Simulation summary

crystal & symmetry & system & theory & result \\
\hline
Cr (chromium) & Pm$\bar{3}$n & substitutional palladium dopant (PdCr) (12-fold site), site fraction 1/32 & HSE & substitution energy 0.68 eV \\
La-Pt-Ni compound LaPtNi$_2$ & C2/m & - & r2SCAN+rVV10 & density of states within about 0.4 eV of the Fermi level 0.808 states/eV per atom \\